{"compound": "wurtzite-derived ZnTiN2", "system": "(010)-oriented surface, 16.2 Å slab", "method": "PBEsol", "surface energy σ [J m⁻²]": 1.73}
{"compound": "Ti5Ru4Ga", "space_group": "P4/mmm, no. 123", "system": "(110)-oriented surface, 6.5 Å slab", "method": "PET-OMat-S (machine-learned potential)", "surface energy σ [J m⁻²]": 2.16}
{"compound": "Ba5Ag", "space_group": "P4/mmm, no. 123", "system": "(110)-oriented surface, 8.8 Å slab", "method": "r²SCAN+SOC", "surface energy σ [J m⁻²]": 0.34}
{"compound": "TiVO4", "space_group": "Pmc2_1, no. 26", "system": "(010)-oriented surface, 8.7 Å slab", "method": "HSE06", "surface energy σ [J m⁻²]": 1.41}
{"compound": "CaHfNi2", "space_group": "P4/mmm, no. 123", "system": "(110)-oriented surface, 4.5 Å slab", "method": "r2SCAN", "surface energy σ [J m⁻²]": 1.17}
{"compound": "Cu2CdSiSSe3", "space_group": "Cm, no. 8", "system": "(010)-oriented surface, 4.0 Å slab", "method": "PBEsol", "surface energy σ [J m⁻²]": 0.45}
{"compound": "SrPtPoO6", "space_group": "P312, no. 149", "system": "(11-20)-oriented surface, 8.1 Å slab", "method": "PET-MAD-S 1.6 (machine-learned potential)", "surface energy σ [J m⁻²]": 1.28}
{"compound": "CsKNa2Te2", "space_group": "P-3m1", "system": "(10-10) surface, 13.9 Å film", "method": "HSE06", "surface energy σ [J m⁻²]": 0.47}